Calculated properties

The reaction MoO2Br2 → MoO2Br* + Br* at a full inhibitor layer of bis(dimethylamino)dimethylsilane (bound by SiMe2(NMe2)2 → SiC6H17N2* + ½ H2; 2.0 per nm²), less one molecule per cell, on bare Mo(110) (1.54 nm² cell) was studied in rev-vdW-DF2//r2SCAN+rVV10 (remark: not checked against measurements; other bonds change too), where its reaction energy before product desorption, relative to the separated reactants equals -5.63 eV. The reaction HfCp(NMe2)3 → C11H22HfN3* + H* (by C-H scission; HfCp(NMe2)3 = (cyclopentadienyl)tris(dimethylamido)hafnium) at a full inhibitor layer of pyrrole (bound by pyrrole → C4H4N* + ½ H2; 4.7 per nm²) on bare W(110) slab (cell footprint 1.48 nm²) was studied in optB88-vdW//r2SCAN+rVV10 (remark: not checked against measurements; a product has no bond to the surface, and might desorb), where its reaction energy before product desorption, relative to the separated reactants equals -0.28 eV. Within HSE06-D3(BJ)//r2SCAN+rVV10, the reaction O-SiH2(NHtBu)* → O-SiH2(NH2)* + Me2C=CH2 (alkene elimination; following O-H* + SiH2(NHtBu)2 → O-SiH2(NHtBu)* + tBuNH2; the grafted Si is bonded to one O of the surface) on α-cristobalite SiO2(101) with 4.9 single silanols per nm² (1.63 nm² cell) (remark: not checked against measurements) is found to have a reaction energy to the separated products of 0.94 eV, a ΔE_rxn (adsorbed products, before desorption) of 0.61 eV and an energy needed to release the adsorbed product into the gas phase of 0.34 eV. the reaction cyclo[CH(SiCl3)CHCHCHCH]* → cyclo[CH(SiCl2)CHCHCHCH]* + Cl* on Si-terminated NbSi2(10-12) was studied in optB88-vdW//rev-vdW-DF2 (remark: not checked against measurements), where its ΔrE for separately adsorbed species equals -0.82 eV. Within optB88-vdW//r2SCAN+rVV10, the reaction [C4H8O]* + Mo(CO)6 → [C4H8O]Mo(CO)5* + CO at a full inhibitor layer of butanal (bound by butanal → C4H8O*; 0.9 per nm²) on amorphous Si3N4 with 4.3×10¹⁴ cm⁻² NH2 and 4.3×10¹⁴ cm⁻² NH (cell footprint 1.16 nm²) (remark: not checked against measurements; its edge-sharing tetrahedra may be unusually reactive; one patch of a glass that a learned potential made; the slab has a lower form) is found to have a reaction energy before product desorption, relative to the separated reactants of 1.11 eV. the reaction Al(CH3CH(CH2)CH3)(hfac)* → Al(CH3CH(CH2)CH3)* + hfac* on Al-terminated θ-CuAl2(001) (hfac: hexafluoroacetylacetonate) was studied in RPBE//rev-vdW-DF2 (remark: this method puts whole depositions too far uphill; the surface itself rearranges), where its ΔrE for separately adsorbed species equals 0.38 eV. the reaction SiHN(CH3)2* → SiN(CH3)2* + H* on Si-terminated TiSi(210) (axes b < c < a) was studied in rev-vdW-DF2 (remark: not checked against measurements), where its ΔrE for separately adsorbed species equals 0.14 eV. Within optB88-vdW//rev-vdW-DF2, the reaction CF* → C* + F* on Co(0001) (remark: not checked against measurements) is found to have a ΔrE for separately adsorbed species of -0.25 eV. Within rev-vdW-DF2//r2SCAN+rVV10, the reaction Ru(tmm)(CO)3 → C7H5O3Ru* + H* (by C-H scission; Ru(tmm)(CO)3 = tricarbonyl(trimethylenemethane)ruthenium) at a full inhibitor layer of methanethiol (bound by MeSH → CH3S* + ½ H2; 6.3 per nm²), less one molecule per cell, on bare Ru(0001) (1.57 nm² cell) (remark: not checked against measurements; other bonds change too; the inhibitors move aside, over an unknown barrier) is found to have a reaction energy before product desorption, relative to the separated reactants of -0.22 eV. Within rev-vdW-DF2, the formation of MoOCl* and OH* from MoO(OH)Cl* on the Mo/N-terminated (001) facet of β-phase Mo2N (remark: this method puts whole depositions too far uphill) is found to have a ΔrE for separately adsorbed species of 0.13 eV. The reaction BuCCH → C6H9* + H* (by C-H scission, with the H going to the surface's N; BuCCH = 1-hexyne) on bare TiN(100) surface (cell footprint 1.16 nm²) was studied in r2SCAN+rVV10 (remark: not checked against measurements), where its reaction energy before product desorption, relative to the separated reactants equals -0.30 eV. loss of one H atom from adsorbed Si2H6 to the surface, forming SiH3SiH2* and H*, on Si-terminated WSi2(112) in the tetragonal phase was studied in rev-vdW-DF2 (remark: not checked against measurements), where its ΔrE for separately adsorbed species equals -1.25 eV. Within optB88-vdW//rev-vdW-DF2, SiH2Cl2_ads → SiHCl2_ads + H_ads on silicon-terminated Mo5Si3(110) (remark: not checked against measurements) is found to have a ΔrE for separately adsorbed species of -0.81 eV. Within RPBE//rev-vdW-DF2, loss of hydrogen to the surface, cyclo[CH(SiH3)CHCHCHCH]* → cyclo[CH(SiH2)CHCHCHCH]* + H*, on Si-terminated C54-TiSi2(111) (remark: not checked against measurements) is found to have a ΔrE for separately adsorbed species of -0.29 eV. Within rev-vdW-DF2, the reaction ring-C6* → chain-C6* on Al-terminated RuAl(100) (chain-C6: a chain of bare carbon atoms, ring-C6: a ring of bare carbon atoms) (remark: not checked against measurements) is found to have a ΔrE for separately adsorbed species of -1.58 eV. Within optB88-vdW//rev-vdW-DF2, scission of surface-bound CH2NC into surface-bound CH2 and CN on Cu(111) (remark: not checked against measurements) is found to have a ΔrE for separately adsorbed species of 0.32 eV. Within r2SCAN+rVV10, the reaction [C2H3O2]* + Mo(PhEt)2 → [C2H3O2]Mo(PhEt)* + PhEt (Mo(PhEt)2 = bis(ethylbenzene)molybdenum) at a full inhibitor layer of acetic acid (bound by AcOH + OH* → C2H3O2* + H2O; 5.4 per nm²) on amorphous Al2O3 film surface with an areal OH density of 7.2/nm² (cell footprint 1.11 nm²) (remark: not checked against measurements; one patch of a glass that a learned potential made; the reference layer relaxed to a lower form; the slab has a lower form) is found to have a net reaction energy with reactants and products at infinite separation of 0.98 eV. Within rev-vdW-DF2//r2SCAN+rVV10, the reaction CH2CH(CH3)2* → H* + CH2C(CH3)2(g) (β-hydride elimination; the group's β H atom goes to the Si atom that bore the alkyl) at the two atoms of one dimer (Si-CH2CH(CH3)2 and Si-H) on otherwise H-covered Si(001)-2×1 (2.36 nm² cell) (remark: not checked against measurements) is found to have a reaction energy to the separated products of 1.41 eV, a reaction energy (to the adsorbed products, before desorption) of 1.20 eV and an energy change on desorption of the product molecule (adsorbed → gas) of 0.21 eV. decomposition of surface-bound Co(CH2CHCH) to Co* and CH2CHCH* on Si-terminated CoSi2 (111) was studied in rev-vdW-DF2 (remark: this method puts whole depositions too far uphill), where its ΔrE for separately adsorbed species equals 0.04 eV. Within optB88-vdW//r2SCAN+rVV10, the reaction O-H* + MoO2Cl2 → O-MoO2Cl* + HCl on amorphous Ta2O5 with 4.7 OH per nm² (1.27 nm² cell) (remark: not checked against measurements; one patch of a glass that a learned potential made; other bonds change too; the slab has a lower form) is found to have a reaction energy before product desorption, relative to the separated reactants of -1.32 eV, a net reaction energy with reactants and products at infinite separation of -0.94 eV and an energy cost of desorbing the volatile by-product of 0.38 eV. Within optB88-vdW//rev-vdW-DF2, scission of surface-bound CH2NH into surface-bound CH2 and NH on Pt(111) (remark: not checked against measurements) is found to have a ΔrE for separately adsorbed species of 0.11 eV. Within rev-vdW-DF2, the elementary step TaNCl2* → TaCl2* + N* over the nitrogen-terminated (10-11) facet of ε-phase TaN (remark: this method puts whole depositions too far uphill) is found to have a ΔrE for separately adsorbed species of 1.11 eV. Within optB88-vdW//r2SCAN+rVV10, the reaction O-H* + Ru(EtCp)(NC4H4) → O-Ru(NC4H4)* + EtCpH (Ru(EtCp)(NC4H4) = (ethylcyclopentadienyl)(pyrrolyl)ruthenium) on amorphous TiO2 with 4.1 OH per nm² (1.46 nm² cell) (remark: not checked against measurements; one patch of a glass that a learned potential made) is found to have a reaction energy before product desorption, relative to the separated reactants of -0.23 eV. SiH2I_ad → SiHI_ad + H_ad on δ-Ni2Si (100) (Ni-terminated, axes b < a < c) was studied in rev-vdW-DF2 (remark: not checked against measurements; a pose with a barely broken bond is lower), where its ΔrE for separately adsorbed species equals 0.19 eV. CH3CHCH* → CH3CCH* + H* on Al/Ni-terminated NiAl(110) was studied in r2SCAN+rVV10//rev-vdW-DF2 (remark: not checked against measurements), where its ΔrE for separately adsorbed species equals -0.42 eV. Within HSE06-D3(BJ)//r2SCAN+rVV10, the reaction O-H* + MoCl5 → O-MoCl4* + HCl at a full inhibitor layer of butanethiol (bound by BuSH + OH* → C4H9S* + H2O; 3.0 per nm²), less one molecule per cell, on hydroxylated monoclinic ZrO2(-111) with 4.5 bridging OH nm⁻² (cell footprint 1.33 nm²) (remark: not checked against measurements) is found to have a net reaction energy with reactants and products at infinite separation of -1.36 eV. Within optB88-vdW//rev-vdW-DF2, CH3C(ads) → CH2C(ads) + H(ads) on HfSi(210) (Si termination, b < c < a setting) (remark: not checked against measurements) is found to have a ΔrE for separately adsorbed species of 0.21 eV. Within RPBE//rev-vdW-DF2, the reaction I2* → 2 I* on Al-terminated γ-TiAl(110) (remark: not checked against measurements) is found to have a ΔrE for separately adsorbed species of -1.48 eV. Within rev-vdW-DF2, the H-transfer step from adsorbed CHOH to the Ir(211) surface, CHOH* → COH* + H* (remark: not checked against measurements) is found to have a ΔrE for separately adsorbed species of -0.55 eV. Within rev-vdW-DF2//r2SCAN+rVV10, the reaction SiH2Cl* + H* → SiH2* + HCl(g) (elimination from an adsorbed fragment; the group's Cl leaves with the other site's H, and its Si atom bonds to that site) at two neighbouring atoms of a step's edge (Si-SiH2Cl and Si-H) on otherwise H-passivated 4H-SiC(000-1) surface with bilayer-high steps (cell cross-section 2.62 nm² parallel to the surface) (remark: not checked against measurements) is found to have a reaction energy to the separated products of 2.26 eV, a ΔE_rxn (adsorbed products, before desorption) of 2.00 eV and an energy needed to release the adsorbed product into the gas phase of 0.26 eV. Within optB88-vdW//rev-vdW-DF2, the reaction SiH* → H* + Si* on Ru/Si-terminated CsCl-type RuSi(110) (remark: not checked against measurements) is found to have a ΔrE for separately adsorbed species of 0.19 eV. Within RPBE//rev-vdW-DF2, the reaction CH3NC(CH3)NCH2* → CH3NC(CH3)NCH* + H* on Al/Co-terminated CoAl(110) (remark: not checked against measurements) is found to have a ΔrE for separately adsorbed species of -0.67 eV.